NiTeSe (P3m1, #156), (11-20) slab, thickness t = 5.6 Å / MACE-MPA-0 (machine-learned potential) / surface energy 0.53 J/m2